Within DFT (PBEsol), SrNiSO2 in Cmcm is found to have a formation enthalpy of -1.37 eV per atom. Within hybrid DFT (HSE06), a neutral phosphorus vacancy defect (site 2 of 3) in In2NP in Cm (36-atom cell) is found to have a computed widest band gap in the vicinity of the Fermi level of 0.373 eV and a computed ε(lowest unoccupied) − ε(highest occupied) of 0.000 eV. Within DFT (PBEsol), TiTaSi in I4/mmm is found to have an atomic volume of 16.2 Å3/atom. The (100) surface of Fe2NiGa in I4/mmm (5.2 Å film) was studied in hybrid DFT (HSE06) (remark: doubtful: it includes the strain energy of another functional's geometry), where its γ_surf equals 1.76 J m⁻². The (11-20) surface of Rb2YScS4 in P-3m1 (9.8 Å film) was studied in hybrid DFT (HSE06), where its electron affinity equals 1.79 eV. The (001) surface of Rb2HgGeSe4 in I-42m (17.3 Å film) was studied in DFT (r2SCAN), where its γ_surf equals 0.62 J m⁻². Within DFT (r2SCAN), Hf2Nb16C15 in P1 (close pair) (remark: doubtful: the reference from which the result counts may be unsound) is found to have a pair binding energy (negative = bound) of 0.140 eV. The (110) surface of Cs2MnBr6 in Fm-3m (11.2 Å film) was studied in DFT (PBEsol), where its ionization potential equals 6.16 eV. The (110) surface of RuB in I41md (7.0 Å film) was studied in DFT (r2SCAN), where its DOS near E_F (about ±0.2 eV) equals 0.702 states/eV per atom. Within DFT (PBEsol), Hg2Be3Se3Te2 in Cm is found to have a formation enthalpy of -0.36 eV per atom. Within HISS, Na substituting for Mo in Mo2GaC MAX phase in P63/mmc (1 in 16) is found to have a DOS near E_F (about ±0.4 eV) of 0.368 states/eV per atom. CsLiCdTe2 in I-4m2 was studied in DFT (PBEsol), where its harmonic average of the effective mass of holes over crystal directions equals 0.412 m0, its polycrystalline shear modulus in the Voigt-Reuss-Hill approximation equals 12.42 GPa, its modulus of elasticity (Hill average) equals 30.96 GPa, its elastic stiffness constant C11 equals 45.39 GPa and its elastic stiffness constant C12 equals 7.97 GPa. Sc2Ni3Ge in P63/mmc was studied in DFT (PBEsol), where its formation enthalpy equals -0.70 eV per atom. Hf substituting for In in ZnInAlTe4 in I-4 (1 in 5) was studied in DFT (r2SCAN), where its ΔE_sub equals 0.58 eV. A neutral indium vacancy defect (next to 3 In and 6 Ni) in RhNi5In3Sn3 in Pmm2 (24-atom cell, from the pure elements) was studied in SevenNet-l3i5 (machine-learned potential), where its ΔE_f equals 1.53 eV. Within DFT (PBEsol), NbCrSi in P-62m is found to have an atomic volume of 13.7 Å3/atom. AuCu3Zn4 in P4/mmm was studied in r2SCAN+SOC, where its DOS near E_F (about ±0.4 eV) equals 0.245 states/eV per atom. Within DFT (r2SCAN), the (100) surface of PtSbSe in Pmn21 (10.2 Å film) is found to have a computed bandgap of 0.00 eV. TiCo2Al5 in P2/m was studied in HISS, where its atomic volume equals 13.5 Å3/atom. Within hybrid DFT (HSE06), Zr2Au2In in P42/mnm is found to have a computed bandgap of 0.00 eV. Within MVS, Ni3Al8 in C2/m is found to have a DOS near E_F (about ±0.4 eV) of 0.465 states/eV per atom. Within r2SCAN+D3(BJ), SbSeI in Pnma is found to have a formation enthalpy of -0.49 eV per atom. In experiments on it, the formation enthalpy is -22.3 kcal/mol (vapour pressure measurement). Within MACE-MPA-0 (machine-learned potential), a neutral Au-on-Zr antisite in ZrAuGa in P3m1 (54-atom cell, from the pure elements) is found to have a ΔE_f of 1.79 eV. A neutral H interstitial in Ga7AlP8 in Pm (32-atom cell) was studied in DD-r2SCANH, where its computed widest band gap in the vicinity of the Fermi level equals 0.983 eV, its computed ε(lowest unoccupied) − ε(highest occupied) equals 0.781 eV, its total magnetization of the cell equals 1 μ_B and its maximum local spin moment equals 0.174 μ_B.